Computed values

the gas-phase dissociative electron attachment e⁻ + InCpMe → InCp + CH3⁻ / B2GP-PLYP-D3(BJ)//ωB97X-D3(BJ) (remark: not checked against measurements) / 0 K thermochemical limit for the reaction 0.13 eV
zinc-blende gallium arsenide [F-43m, cubic], erbium substituting for gallium (ErGa), electrically neutral / r²SCAN + T-matrix and Boltzmann transport (remark: this method missed its lab check) / defect concentration nd that lowers κL by 10% at 300 K 3.2e+18 cm⁻³ / defect concentration nd that lowers κL by 50% at 300 K 8.4e+19 cm⁻³
InGaZnO₄ (IGZO) [P2/m, monoclinic], platinum substituting for gallium (PtGa), ordered cation arrangement, net magnetization 1 μB (q = 0), 0 μB (q = -1) / HSE06 + one-dimensional multiphonon theory (remark: from an extrapolated curve; other routes probably dominate; such values missed their lab check badly, and real capture can be far faster) / hole capture cross-section σp at 300 K via direct multiphonon emission, defect charge q = -1 before capture 2.7e-19 cm² / hole capture cross-section σp at 150 K via direct multiphonon emission, defect charge q = -1 before capture 2.7e-20 cm² / hole capture cross-section σp at 450 K via direct multiphonon emission, defect charge q = -1 before capture 1.5e-18 cm² / direct multiphonon rate coefficient for hole capture at T = 300 K into the defect with initial charge q = -1 2.2e-12 cm³/s / thermal activation energy of σp near 300 K, hole capture by the defect in charge state -1 0.11 eV
non-crystalline In-Zn oxide of metal composition In:Zn = 1:1, O atom (bonded to 1 In and 3 Zn; 3.82 Å from the defect) at interstitial H (charge +1; as a hydroxyl; nearest metals Zn at 2.2 Å, Zn at 2.4 Å, Zn at 2.5 Å, In at 2.6 Å and In at 2.7 Å) / HSE06 on r²SCAN geometries (remark: such values missed their lab check; a learned potential made the glass; includes a lasting rearrangement of the glass) / ¹⁷O quadrupole coupling C_Q (eQV_zz/h) 3.07 MHz
SrCl + Cl channel of gas-phase SrCl₂ dissociation / CCSD(T)//ωB97X-D3(BJ) (remark: not checked against measurements) / BDE at 0 K 4.84 eV
Ge-Sn bond breaking by H2O in the water-solvated Ge(OH)₃-SnH₃ cluster model of GeSn, model with 3 extra explicit waters, reacting associatively in pure water / ωB97M-V/SMD//B3LYP-D4 (remark: this method missed its lab check) / electronic energy ΔE of the product complex referenced to the free reactants -13.9 kJ mol⁻¹
rearranged fluorinated (10-10)-oriented wurtzite ZnO surface with F, after adsorption of 0.7 × 10¹⁴ HF molecules/cm², reaction HF(g) → HF(surface, split or whole), A = 1.34 nm² per surface cell / rev-vdW-DF2//r²SCAN+rVV10 (remark: not checked against measurements; a rebuilt layer, which a real surface needn't reach) / mean reaction energy between zero coverage and this coverage -1.17 eV
Si(001)-2×1 surface without adsorbates, band of the symmetric Ge-H stretch of GeH3 bonded to Ge (one mode per cell) at the reacting site after the step GeH4(g) → GeH3* + H* (at neighbouring atoms of two dimers in one row (bare Ge and bare Ge)), A_cell = 2.4 nm² / r²SCAN+rVV10 (remark: the product may have lower forms) / avg. bond length (stretching bonds) 1.528 Å / bond-projected interatomic force constant in Cartesian coordinates 15.9 eV/Å²
Co(0001) carrying one adatom, reaction Co(CO)* → Co(CO)(g) at the added Co atom (originally bonded to 3 Co), A = 1.31 nm² per surface cell / r²SCAN+rVV10 (remark: not checked against measurements; a state may be metastable) / energy cost of releasing the etch product from the surface into the gas phase 3.84 eV
bond scission of adsorbed SiBr₂CH₃ that gives SiBrCH₃* and Br* on tungsten (110) / RPBE//rev-vdW-DF2 (remark: further bonds break past the saddle; the top lies below the separated reactants or products) / activation energy from the adsorbed reactant 1.93 eV
ordered Hf₀.₅Zr₀.₅O₂ [Pc, monoclinic], germanium substituting for hafnium (GeHf), polar orthorhombic phase, Hf and Zr in alternate (001) planes, charge +1, spin 1/2, about C1 symmetry, nucleus: O with 2 Hf at 2.05 to 2.13 Å and 1 Zr at 2.17 Å, 4.99 Å from the atom with the most spin / PBEsol on HSE06 geometries / isotropic part of the ¹⁷O hyperfine tensor -3.03 MHz / anisotropic part b of the ¹⁷O hyperfine interaction (A∥ = a_iso + 2b) -6.63 MHz / oxygen-17 quadrupole coupling constant (QCC) 0.66 MHz / net unpaired spin inside the atomic Voronoi polyhedron 0.042 electrons
reaction Ti(N(CH3)2)2(Cp)* → Ti(N(CH3)2)(Cp)* + N(CH3)2* on N/Ti-terminated TiN(100) / harmonic transition-state theory on RPBE//rev-vdW-DF2 / decadic logarithm of the forward rate coefficient in s⁻¹ at 200 °C 3.8 / decadic logarithm of the forward rate coefficient in s⁻¹ at 300 °C 5.5 / decadic logarithm of the forward rate coefficient in s⁻¹ at 400 °C 6.8 / log10 kb (s⁻¹ per site, unit coverages) at 300 °C 3.1
iPr-amd adsorbed on Al/Ni-terminated NiAl(110), iPr-amd: N,N'-diisopropylacetamidinate / rev-vdW-DF2 / shortest N–Al bond length between adsorbate and surface 1.97 Å / longest intra-adsorbate C-C bond length 1.53 Å / longest intra-adsorbate C-N bond length 1.48 Å
O vacancy close to the interface between Al₂O₃ and the cation-terminated (001) surface of In₀.₅Ga₀.₅As, 5.8 Å into the amorphous Al2O3 from interface 2, the lower cation-terminated (001) face of In0.5Ga0.5As against Al2O3, at a site bonded to 3 Al / DFT-r2SCAN (remark: one site in one model; one charge is only metastable; a nearby site is lower; a lower state of another sort isn't counted; not converged with the cell's size; a lower structure may be missing; the same calculation in HSE06 missed its lab check) / +2/0 trap level above the In₀.₅Ga₀.₅As valence band edge 0.24 eV
gaseous [IrCl(CO)2]2 / ωB97M-V//PBE0-D3(BJ) / ground-state spin multiplicity 1
the aqueous cleavage of the Si-O bond of Si(OH)3-OSi(OH)3 (a cluster model of SiO2) by HF2⁻, 6 further explicit waters, etchant at 1 mol/L, associative path / LC-ωPBE-D3(BJ)/SMD//B3LYP-D4 (remark: this method missed its lab check; the change with temperature is unreliable) / lg(k/s⁻¹) per bond from Eyring theory at 80 °C and c(etchant) = 1 mol/L 4.2
a-In–Ga–Zn–O with cation ratio In:Ga:Zn = 4:1:1, O atom (bonded to 3 In and 1 Ga; 3.33 Å from the defect) at an O vacancy (charge +2; the missing O was bonded to 2 In and 2 Zn; nearest metals In at 2.0 Å, Zn at 2.4 Å, In at 2.7 Å, Zn at 2.8 Å and In at 3.4 Å) / DFT-r2SCAN (remark: such values missed their lab check; a learned potential made the glass; includes a lasting rearrangement of the glass; the sign means little, as η is near 1) / ¹⁷O quadrupole coupling C_Q (eQV_zz/h) 2.74 MHz / quadrupolar asymmetry 0.90
V_O+H complex in a-InZnO with In:Zn = 2:1 / DFT-r2SCAN (remark: a learned potential made the glass; not checked against measurements; the RPA puts such levels lower in energy; leaves out sites that trap nothing; some of its traps are shallow in r2SCAN, and may ionise in a larger cell) / standard deviation among sites of the thermodynamic charge transition level (+1/-1) 0.34 eV / site-to-site variation (standard deviation) of the +1/-1 level, after any energetically favourable hop at each charge 0.33 eV
LuAu2 [I4/mmm], r2SCAN structure / r²SCAN+SOC / ⟨vF⟩ 8.29 ×10⁵ m/s
Mg+Ta co-substituted rocksalt AlN (cation-site fractions: 16.7% Mg, 8.33% Ta), fully relaxed Al₃₆Mg₈Ta₄N₄₈ supercell, one special quasi-random structure / HSE06 on r²SCAN+rVV10 geometries (remark: this method missed its lab check) / calculated bandgap (counting any defect levels) 2.22 eV
Cu (111), bare, reaction HfCp(NMe2)3 → C11H22HfN3* + H* (by C-H scission; HfCp(NMe2)3 = (cyclopentadienyl)tris(dimethylamido)hafnium) at a full inhibitor layer of pyridine (bound by pyridine → C5H4N* + ½ H2; 4.7 per nm²), less one molecule per cell,, 1.48 nm² supercell, gas pressure 10 Pa / transition-state theory on rev-vdW-DF2//r²SCAN+rVV10 (remark: not checked against measurements; a product has no bond to the surface, and might desorb; with estimated vibrations) / log10 of the reverse rate constant in s⁻¹ at 250 °C 9.6
wurtzite ZnO with 50% Mg on the cation sublattice, (0001) film, +3% biaxial strain, Zn₂₄Mg₂₄O₄₈ SQS cell, homogeneous polarization switching via the h-BN-like structure / DFT-PBEsol / half the switched polarization along c 64.3 μC/cm2
gas-phase dissociative ionization e⁻ + CrMe2 → CrMe⁺ + CH3 + 2 e⁻ / ωB97M-V//ωB97X-D3(BJ) (remark: not checked against measurements) / 0 K thermochemical limit for the reaction 9.22 eV
O-deficient, Dy-doped monoclinic ZrO₂ (P21/c), 12.5% of cation sites holding Dy and 3.12% of O sites empty for charge neutrality, fully relaxed Zr₂₈Dy₄O₆₂ supercell, one special quasi-random structure / DFT-PBEsol (remark: not checked against measurements) / ε∞ (mean) 5.13
iridium thermal ALD on the Ir(111) surface by alternating IrH(CO)₄ and CH₃CH₂OH pulses, doses: 10 Pa for 2 s then 100 Pa for 10 s, with 5 s purges / a mean-field microkinetic model on rev-vdW-DF2 (worse than guessing on published processes) (remark: this model missed its lab check; the model has no sink for the precursor's carbon, so any that stays limits growth; unlimited, CVD-like growth from an endless supply of gas, with solid C favoured) / net Ir growth per cycle at 100 °C 4.5 atoms/nm² / net Ir growth per cycle at 200 °C 1700 atoms/nm² / net Ir growth per cycle at 300 °C 120000 atoms/nm² / net Ir growth per cycle at 400 °C 120000 atoms/nm²
neutral Li atom interacting with a neutral Ag atom in vacuum, lowest electronic state found, head-on collision, vs. center-of-mass energy / scalar-relativistic MP2 (remark: not checked against measurements) / minimum internuclear distance at a collision energy of 1000 eV 0.3254 Å / minimum internuclear distance at a collision energy of 3000 eV 0.1927 Å
reaction AlH(CH₃)₂I* + TaI₄* → Ta(CH₃)I₄* + AlH(CH₃)I* on the Al-terminated Al₃Ta(110) surface / rev-vdW-DF2 (remark: this method missed its lab check; a lower path, on which other bonds change too, may exist; no saddle, as the path falls straight to the products) / barrier along the proposed path, relative to the separately adsorbed reactants 1.55 eV
neutral Zn atom interacting with a neutral W atom in vacuum, lowest potential curve found, separated-atom asymptote set to zero / scalar-relativistic Hartree-Fock (remark: not checked against measurements) / interatomic potential at 0.8 Å 437.2 eV / interatomic potential at 0.9 Å 262.9 eV
8-formula-unit perovskite CaTiO₃ cell containing 1 Al and 1 Ta in place of Ti atoms, lowest arrangement found, stress-free, space group P-1, pseudocubic axes a ≤ b ≤ c, single domain at 0 K and fixed strain / DFT (LDA) (remark: the same calculation in r2SCAN+rVV10 missed its lab check; r2SCAN+rVV10 overestimates undoped CaTiO3's permittivity) / dielectric constant along c between fields of ±1 MV/cm 96.2 / induced polarisation along the c axis at 1 MV/cm 8.43 μC/cm2 / stored energy density at 1 MV/cm along the c axis 3.85 J/cm³
the aqueous cleavage of the B-O bond of B(OH)F-OSi(OH)3 (a cluster model of borosilicate glass) by H3PO4, 3 further explicit waters, etchant at 1 mol/L, associative path / r²SCAN-D4/SMD//B3LYP-D4 (remark: this method missed its lab check) / ΔG(separated reactants → reactant complex) at 25 °C 10.4 kJ mol⁻¹ / G(first intermediate, adduct) − G(separated reactants) at 25 °C -11.3 kJ mol⁻¹ / free energy at 25 °C of the second activated complex (2 hydrogen transfers) relative to the sum of the individual reactant free energies 23.8 kJ mol⁻¹ / ΔG(IM2) relative to isolated reactants (adduct, T = 25 °C) 23.1 kJ mol⁻¹ / Gibbs free energy of TS3 (B-O bond cleavage) relative to the separated reactants at 25 °C 33.0 kJ mol⁻¹ / Gibbs energy ΔG of the post-reactive complex relative to the reactants at infinite separation (25 °C) 13.3 kJ mol⁻¹
Pt (platinum) [Fm-3m, cubic], O interstitial at the (111) intrinsic stacking fault / PBEsol on r²SCAN geometries (remark: not checked against measurements) / segregation energy for the most stable site in the planar fault, with negative values meaning binding -0.200 eV
Be and Hf co-doped wurtzite AlN (4.17% and 4.17% of cation sites, respectively), fully relaxed, one Al₄₄Be₂Hf₂N₄₈ SQS, uniform switching through the layered hexagonal (P6_3/mmc) structure / DFT (LDA) (remark: the same calculation in r2SCAN+rVV10 missed its lab check; real films switch at far lower fields) / forward intrinsic coercive field (maximum-slope estimate from the switching path) 23.6 MV/cm / ideal coercive field from the steepest point of the switching energy profile, backward 23.7 MV/cm